Compound & Case & Theory & Remark & Result \\
\hline
pristine Cu(111) & O atom (bonded to C, and to 2 Cu of the surface) of intact adsorbed HCHO, coverage = 1.14/nm2 & r2SCAN ΔSCF on r2SCAN+rVV10 geometries & - & core-level O 1s binding energy (from the Fermi level, calibrated to one measured line) 530.35 eV \\
silylated SiO$_2$ (α-cristobalite, (101) face) with 2.4 –OSi(CH₃)₃ and 2.4 residual OH per nm² & surface O atom (bonded to H and Si, and to Hf of the adsorbate; 3.3 Å below the adsorbate-free surface's top heavy atom) beside intact adsorbed HfBr4, coverage = 0.61/nm2 & PBEsol ΔSCF on r2SCAN+rVV10 geometries & its lab check passed, but had no case like this; one of several forms of this termination & core-level O 1s binding energy (from the vacuum level of the adsorbate-free surface, calibrated to one measured line) 538.64 eV; core-level O 1s binding-energy shift (relative to the substrate's own line) 1.41 eV \\
gaseous 1-methoxy-2-methyl-2-propanol (Hmmp) & O atom (bonded to 2 C), isolated molecule & HSE06 ΔSCF on r2SCAN+rVV10 geometries & - & core-level O 1s binding energy (from the vacuum level, calibrated to one measured line) 538.56 eV; core-level O 1s binding-energy shift (relative to O bonded to 2 H in gaseous H2O) -1.34 eV \\
OH-terminated amorphous HfO$_2$ (6.7 OH nm⁻²) & surface O atom (bonded to 2 Hf, and to Hf of the adsorbate; 0.9 Å below the adsorbate-free surface's top heavy atom) beside reacted HfCp(NMe2)3 (split into C9H17HfN2 (on O) and C2H7N (with H from the slab, with no bond to the surface)), coverage = 0.84/nm2 & PBEsol ΔSCF on r2SCAN+rVV10 geometries & its lab check passed, but had no case like this; one small patch, and a learned potential made the glass; other products may be lower & core-level O 1s binding energy (from the vacuum level of the adsorbate-free surface, calibrated to one measured line) 534.40 eV; core-level O 1s binding-energy shift (relative to the substrate's own line) -0.11 eV \\
Si(100)-(2×1):H with H–Si–Si–H dimers & O atom (in COS; bonded to C) of reacted COS (inserted into a surface Si-Si bond), coverage = 0.85/nm2 & PBEsol ΔSCF on r2SCAN+rVV10 geometries & its lab check passed, but had no case like this; other products may be lower; less sure, as electrons probably drifted into a level that the hole pulls down & core-level O 1s binding energy (from the vacuum level of the adsorbate-free surface, calibrated to one measured line) 535.78 eV \\
Ir(111)-(2×2)-O (θ = 1/4, fcc sites) & surface O atom (bonded to 2 Ir, and to Si of the adsorbate; 0.5 Å above the adsorbate-free surface's top heavy atom) beside reacted SiH4 (split into SiH2 (on Ir and O) and 2 × H (on Ir)), coverage = 0.98/nm2 & RPBE ΔSCF on r2SCAN+rVV10 geometries & its lab check passed, but had no case like this; other products may be lower & core-level O 1s binding energy (from the Fermi level, calibrated to one measured line) 529.93 eV \\
bare anatase TiO2(001) & surface O atom (bonded to 3 Ti; 0.9 Å below the surface's top heavy atom; one of 9 alike) & HSE06 ΔSCF on r2SCAN+rVV10 geometries & the real surface's full reconstruction is left out & core-level O 1s binding energy (from the vacuum level, calibrated to one measured line) 535.09 eV; core-level O 1s binding-energy shift (relative to the substrate's own line) -0.04 eV \\
bare a-InGaZnO$_4$ & surface O atom (bonded to Zn, In and Ga; 2.3 Å below the adsorbate-free surface's top heavy atom) beside intact adsorbed SiMe3(NHSiMe3), coverage = 0.86/nm2 & HSE06 ΔSCF on r2SCAN+rVV10 geometries & its lab check passed, but had no case like this; one small patch, and a learned potential made the glass; a bond of the surface opens & core-level O 1s binding energy (from the vacuum level of the adsorbate-free surface, calibrated to one measured line) 536.32 eV; core-level O 1s binding-energy shift (relative to the substrate's own line) 0.27 eV \\
hydroxylated α-Al$_2$O$_3$(1$\bar{1}$02) surface with 4.1 terminal and 4.1 bridging OH groups per nm² & surface O atom (bonded to 3 Al, and to Hf of the adsorbate; 1.3 Å below the adsorbate-free surface's top heavy atom) beside the adsorbed product of the step O-H* + HfCl4 → O-HfCl3* + HCl, coverage = 0.82/nm2 & HSE06 ΔSCF on r2SCAN+rVV10 geometries & its lab check passed, but had no case like this; the product may have lower forms & core-level O 1s binding energy (from the vacuum level of the adsorbate-free surface, calibrated to one measured line) 535.95 eV; core-level O 1s binding-energy shift (relative to the substrate's own line) 0.19 eV \\
bare C54-TiSi2(001) & O atom (in OH; bonded to H, and to Ti of the surface; accepting an H bond from O) of reacted H2O2 (split into OH (on Ti) and OH (on Si and Ti)), coverage 0.64 per nm² & PBEsol ΔSCF on r2SCAN+rVV10 geometries & its lab check passed, but had no case like this; the thin slab distorts; the surface is metastable, as it has a lower form; other products may be lower & core-level O 1s binding energy (from the Fermi level, calibrated to one measured line) 531.42 eV \\
β-Si$_3$N$_4$(0001) (6.0 OH/nm², 6.0 NH/nm²) & surface O atom (bonded to H and Si; accepting an H bond from N, donating an H bond to N; level with the surface's top heavy atom; one of 9 alike) & PBEsol ΔSCF on r2SCAN+rVV10 geometries & its lab check passed, but had no case like this; the surface is metastable, as it has a lower form & core-level O 1s binding energy (from the vacuum level, calibrated to one measured line) 537.80 eV \\
Mo(110)/a-Al$_2$O$_3$/Mo(110) stack with 6.2 extra O atoms per nm² & O atom (bonded to 2 Al at 1.75 to 1.83 Å and 1 Mo at 2.17 Å; bonded to the added Mo; 3.7 Å into the amorphous Al2O3 from the electrode's outer plane) at Mo on Al's site (1.9 Å into the amorphous Al2O3 from the electrode's outer plane) in a stack & r2SCAN ΔSCF & atoms' shifts narrowly missed their lab check; one small model of the interface; the stack has a lower, rebuilt form; includes a wider rearrangement of the stack; the oxide's binding energies are probably too high & core-level O 1s binding energy (from the Fermi level, calibrated to one measured line) 530.65 eV \\
gaseous acetylacetone (enol) (Hacac) & O atom (bonded to C; accepting an H bond from O), isolated gas-phase molecule & RPBE ΔSCF on r2SCAN+rVV10 geometries & - & core-level O 1s binding energy (from the vacuum level, calibrated to one measured line) 537.13 eV; core-level O 1s binding-energy shift (relative to O bonded to 2 H in gaseous H2O) -2.77 eV \\
hydroxylated cubic bixbyite Y$_2$O$_3$(111) (3.1 bridging OH/nm²) & O atom (in ClMoO2; bonded to Mo, and to Y of the surface; one of 2 alike) of the adsorbed product of the step O-H* + MoO2Cl2 → O-MoO2Cl* + HCl, coverage = 0.52/nm2 & HSE06 ΔSCF on r2SCAN+rVV10 geometries & its lab check passed, but had no case like this; the product may have lower forms; less sure, as electrons probably drifted into a level that the hole pulls down & core-level O 1s binding energy (from the vacuum level of the adsorbate-free surface, calibrated to one measured line) 535.85 eV; core-level O 1s binding-energy shift (relative to the substrate's own line) 3.04 eV \\
(2×2)-O_hcp/Ru(0001) at θ_O = 0.25 & O atom (bonded to C and Hf, and to Ru of the surface; one of 2 alike) of intact adsorbed Hf(OMe)4, coverage = 0.99/nm2 & PBEsol ΔSCF on r2SCAN+rVV10 geometries & its lab check passed, but had no case like this & core-level O 1s binding energy (from the Fermi level, calibrated to one measured line) 531.04 eV \\
hydroxylated MgO(111), with 13.1 bridging OH per nm² & surface O atom (bonded to 3 Mg, and to Hf of the adsorbate; 0.1 Å above the adsorbate-free surface's top heavy atom) beside the adsorbed product of the step O-H* + HfCl4 → O-HfCl3* + HCl, coverage 1.09 per nm² & PBEsol ΔSCF on r2SCAN+rVV10 geometries & its lab check passed, but had no case like this; the product may have lower forms & core-level O 1s binding energy (from the vacuum level of the adsorbate-free surface, calibrated to one measured line) 532.69 eV; core-level O 1s binding-energy shift (relative to the substrate's own line) 0.33 eV \\
bare CoSi2(111), ending in a Si-Co-Si trilayer & O atom (bonded to C; O-C 1.14 Å) of intact adsorbed CoCp(CO)2, coverage 0.91 per nm² & r2SCAN ΔSCF on r2SCAN+rVV10 geometries & its lab check passed, but had no case like this; partly dissociated, with a bond stretched by over 18% & core-level O 1s binding energy (from the Fermi level, calibrated to one measured line) 533.01 eV \\
hydroxylated hexagonal La2O3(0001), with 10.0 OH per nm² & surface O atom (bonded to 2 La, and to Zr of the adsorbate; level with the adsorbate-free surface's top heavy atom) beside the adsorbed product of the step O-H* + ZrCp(NMe2)3 → O-Zr(C5H5)(NMe2)2* + HNMe2, coverage 0.83 per nm² & PBEsol ΔSCF on r2SCAN+rVV10 geometries & its lab check passed, but had no case like this; one of several forms of this termination; the surface is metastable, as it has a lower form; the product may have lower forms; a little less sure, as it converged slowly & core-level O 1s binding energy (from the vacuum level of the adsorbate-free surface, calibrated to one measured line) 532.88 eV \\
AlN(0001), with OH on three in four of the top Al atoms and H2O on the rest & surface O atom (bonded to H and Al, and to Hf of the adsorbate; donating an H bond to O; level with the adsorbate-free surface's top heavy atom; one of 3 alike) beside reacted HfCl4 (split into Cl3Hf (on O) and Cl (with no bond to the surface)), coverage 1.00 per nm² & r2SCAN ΔSCF on r2SCAN+rVV10 geometries & its lab check passed, but had no case like this; the slab has an unscreened polarization field; the surface is metastable, as it has a lower form; the slab's own field lowers the top's lines by roughly 0.55 eV against the substrate's; other products may be lower & core-level O 1s binding energy (from the vacuum level of the adsorbate-free surface, calibrated to one measured line) 536.71 eV \\
hydroxylated w-ZnO(0001) with a bridging OH coverage of 5.6 nm⁻² & surface O atom (bonded to H and 2 Zn; donating an H bond to O; 0.2 Å above the adsorbate-free surface's top heavy atom) beside reacted EtOH (split into C2H5O (on Zn) and H (on O)), coverage = 0.92/nm2 & HSE06 ΔSCF on r2SCAN+rVV10 geometries & the slab has an unscreened polarization field; the slab's own field lowers the top's lines by roughly 0.2 eV against the substrate's; other products may be lower & core-level O 1s binding energy (from the vacuum level of the adsorbate-free surface, calibrated to one measured line) 533.38 eV; core-level O 1s binding-energy shift (relative to the substrate's own line) 0.27 eV \\
hydroxylated m-ZrO$_2$($\bar{1}$11) at a bridging OH coverage of 4.5 nm⁻² & surface O atom (bonded to 2 Zr, and to Hf of the adsorbate; 0.3 Å below the adsorbate-free surface's top heavy atom) beside the adsorbed product of the step O-H* + O-Hf(C5H5)(NMe2)2* → (O)2Hf(C5H5)(NMe2)* + HNMe2 (earlier: HfCp(NMe2)3 binds at O-H and loses NMe2 as HNMe2), coverage = 0.75/nm2 & r2SCAN ΔSCF on r2SCAN+rVV10 geometries & its lab check passed, but had no case like this; the product may have lower forms & core-level O 1s binding energy (from the vacuum level of the adsorbate-free surface, calibrated to one measured line) 534.71 eV; core-level O 1s binding-energy shift (relative to the substrate's own line) 0.05 eV; initial-state part of the O 1s shift (relative to the substrate's own line) -0.02 eV; final-state (screening) part of the O 1s shift (relative to the substrate's own line) 0.07 eV \\
a-Al$_2$O$_3$-coated ZnO(11$\bar{2}$0) & mean line of the regular O atoms inside the ZnO in a stack & HSE06 ΔSCF & one small model of the interface & core-level O 1s binding energy (from the valence band maximum of ZnO, calibrated to one measured line) 528.19 eV \\
ZrO$_2$/SiO$_2$ bilayer on (001) silicon & mean line of the regular O atoms inside the amorphous SiO2 on the channel's lower face in a stack & HSE06 ΔSCF & one small model of the interface; includes this model's interface dipole & core-level O 1s binding energy (from the valence band maximum of Si, calibrated to one measured line) 531.98 eV \\
O-terminated TiN(111) (1 ML of O on the sites of the next N layer, with H on one third of the O atoms) & surface O atom (bonded to 3 Ti, and to B of the adsorbate; 0.2 Å above the adsorbate-free surface's top heavy atom) beside intact adsorbed BCl3, coverage = 1.08/nm2 & r2SCAN ΔSCF on r2SCAN+rVV10 geometries & its lab check passed, but had no case like this; an idealized termination & core-level O 1s binding energy (from the Fermi level, calibrated to one measured line) 531.73 eV \\